DFT results

compound, symmetry, method, C 2p orbital occupancy per atom, occupied C 2p band center relative to the valence band maximum [eV], H 1s orbital occupancy per atom, occupied H 1s band center relative to the valence band maximum [eV], O 2p orbital occupancy per atom, occupied O 2p band center relative to the valence band maximum [eV]
C14H15BrN2O, P-1, r²SCAN+rVV10, 2.8, -5.22, 0.7, -5.72, 4.7, -3.00